Calculated properties

* Bi6Se2Te7 [C2/m]: rev-vdW-DF2 effective mass of electrons 0.10 m_0